DFT results

MoTe2 (space group P-6m2), holes / r2SCAN with spin–orbit coupling (remark: The undoped crystal's own electrons and holes change the coefficient by 10 μV/K or more up to 10¹⁹ per cm³ at 900 K, and the second set's often at heavier doping and lower temperature too. Those values hang on the gap, and on giving electrons and holes the same relaxation time. r2SCAN usually makes a gap too narrow. HSE06 gives these bands a gap of 1.17 eV) / Seebeck coefficient at 900 K (doping 1e+18 per cm³) 59 μV/K
ZnS (space group P3m1), holes / HSE06 with spin–orbit coupling / Seebeck coefficient at 900 K (doping 1e+18 per cm³) 720 μV/K / Seebeck coefficient at 900 K (doping 1e+19 per cm³) 521 μV/K / Seebeck coefficient at 900 K (doping 1e+20 per cm³) 326 μV/K / Seebeck coefficient at 900 K (doping 1e+21 per cm³) 150 μV/K
Ti₃Pt₄Sb₄ (space group I4̄2m), n-type carriers / HSE06 with spin–orbit coupling / Seebeck coefficient at 900 K (doping 1e+18 per cm³) -746 μV/K / Seebeck coefficient at 900 K (doping 1e+19 per cm³) -568 μV/K / Seebeck coefficient at 900 K (doping 1e+20 per cm³) -372 μV/K / Seebeck coefficient at 900 K (doping 1e+21 per cm³) -192 μV/K
YAl3C3 (space group P63/mmc), holes / HSE06 with spin–orbit coupling / Seebeck coefficient at 900 K (doping 1e+18 per cm³) 23 μV/K
InSiS₃ (space group C2/m), positive charge carriers (holes) / HSE06 with spin–orbit coupling / Seebeck coefficient at 900 K (doping 1e+18 per cm³) 761 μV/K / Seebeck coefficient at 900 K (doping 1e+19 per cm³) 562 μV/K / Seebeck coefficient at 900 K (doping 1e+20 per cm³) 364 μV/K / Seebeck coefficient at 900 K (doping 1e+21 per cm³) 166 μV/K
ZrTi2N4 (space group Cmcm), holes / HSE06 with spin–orbit coupling / Seebeck coefficient at 900 K (doping 1e+19 per cm³) -5 μV/K
YNbN₂ (space group P6₃/mmc), n-type carriers / HSE06 with spin–orbit coupling / Seebeck coefficient at 900 K (doping 1e+18 per cm³) -1 μV/K
Ca2SnO2S2 (space group C2/m), holes / HSE06 with spin–orbit coupling / Seebeck coefficient at 900 K (doping 1e+18 per cm³) 791 μV/K / Seebeck coefficient at 900 K (doping 1e+19 per cm³) 593 μV/K / Seebeck coefficient at 900 K (doping 1e+20 per cm³) 395 μV/K / Seebeck coefficient at 900 K (doping 1e+21 per cm³) 205 μV/K
14H-SiC, n-type carriers / r2SCAN with spin–orbit coupling / Seebeck coefficient at 900 K (doping 1e+18 per cm³) -627 μV/K / Seebeck coefficient at 900 K (doping 1e+19 per cm³) -429 μV/K / Seebeck coefficient at 900 K (doping 1e+20 per cm³) -238 μV/K / Seebeck coefficient at 900 K (doping 1e+21 per cm³) -89 μV/K
Ba₈PtSi₂O₁₄ (space group C2/m), positive charge carriers (holes) / HSE06 with spin–orbit coupling (remark: The holes are so heavy that they may hop rather than move in bands, which the calculation assumes) / Seebeck coefficient at 900 K (doping 1e+21 per cm³) 148 μV/K
HgGa₄As₄Se (space group R3m), positive charge carriers (holes) / r2SCAN with spin–orbit coupling (remark: The undoped crystal's own electrons and holes change the coefficient by 10 μV/K or more up to 10¹⁸ per cm³ at 600 K and up to 10¹⁹ at 900 K, and the second set's often at heavier doping and lower temperature too. Those values, of which some even have their sign reversed, hang on the gap, and on giving electrons and holes the same relaxation time. r2SCAN usually makes a gap too narrow. HSE06 gives these bands a gap of 0.90 eV) / Seebeck coefficient at 900 K (doping 1e+18 per cm³) -65 μV/K
Ag₂HgSnSe₂S₂ (space group Fmm2), positive charge carriers (holes) / HSE06 with spin–orbit coupling / Seebeck coefficient at 900 K (doping 1e+18 per cm³) 3 μV/K / Seebeck coefficient at 900 K (doping 1e+19 per cm³) 471 μV/K / Seebeck coefficient at 900 K (doping 1e+20 per cm³) 311 μV/K / Seebeck coefficient at 900 K (doping 1e+21 per cm³) 157 μV/K